DFT results

crystal; space group; theory; Fermi-level density of states [per eV per atom]
PtFr4O4; I4/m; r2SCAN+rVV10; 0.36
VZrAs; P21/m; r2SCAN meta-GGA; 0.23
InRu2La2; C2/c; r2SCAN meta-GGA; 0.42
Al7Au3Lu; R-3c; r2SCAN meta-GGA; 0.18